Simulation summary

compound, symmetry, system, theory, "theoretical direct gap E_g,dir [eV]"
Pb2MgSSe2, Imm2, -, r²SCAN+SOC, 0.953
Mg3HgSe3Te, P3m1, -, DFT-PBEsol, 0.500
AgSbO2, C2/c, -, DFT-HSE06, 2.405
AlIn3P3As, Amm2, using the Ga3AlP3As cell parameters, DFT-PBEsol, 1.332